Simulation summary

monoclinic Co₂Cu₂AlGaAs₂ (space group #6), superlattice, 1/1 stacking by SevenNet-l3i5 (machine-learned potential) (remark: doubtful: it relaxed to a cell whose proportions differ from the given one's by over 8%) → bulk modulus B 117 GPa